Simulation summary

With transition-state theory on optB88-vdW//r²SCAN+rVV10 (no better than guessing on published processes), we obtain for the initial uptake of tricarbonyl(trimethylenemethane)ruthenium after the inhibitor ethanol (100 Pa; a full layer wherever it stays) on pristine Mo(110) compared to a-SiO2 with a surface OH density of 4.1 per nm² (gas-phase precursor at a pressure of 10 Pa) (remark: r2SCAN+rVV10 missed its lab check on sticking probabilities; first steps on ideal surfaces, not a film's selectivity; one patch of a glass that a learned potential made; the reference surface relaxed to a lower form; the slab has a lower form; this approach missed its lab check on selectivity; uptake on Mo(110) is rough) a log10(R_Mo(110)/R_SiO2) for uptake at 150 °C of -5.1.